Calculated properties

GGA-PBEsol predicts that a neutral Zr vacancy (8-fold site) in Zr3TiO8 (I-42m) (24-atom cell, from the pure elements) (remark: doubtful: the cell isn't fully relaxed) has a formation energy E_f of 16.65 eV.
GGA-PBEsol gives the (110) surface of Nb2MoCo (P4/mmm) (8.9 Å film) a surface formation energy of 2.47 J/m2.
TM predicts that a (110)-oriented surface of Ta-V-Ru compound TaV2Ru (F-43m) (4.3 Å thick layer) has a workfunction of 4.55 eV.
GGA-PBEsol gives iron on the vanadium site (next to 4 Mo, 4 Pd and 6 V) in V-Mo-Pd compound V3Mo2Pd (P4/mmm) (1 out of 12) a density of states within about 0.4 eV of the Fermi energy of 0.967 states/eV per atom and a largest local magnetic moment (spin contribution) of 2.329 Bohr magnetons.